Crystal & Space group & Case & Method & Energy of formation [eV] \\
\hline
Cu1 In1 Sn2 & #123 & neutral indium monovacancy (VIn), 32-atom cell, from the pure elements & DFT-PBEsol & 0.3 \\
C7 Ge1 Si8 & #38 & neutral carbon monovacancy (VC) (site 4 of 4), 32-atom cell, from the pure elements & DFT-r2SCAN & 2.7 \\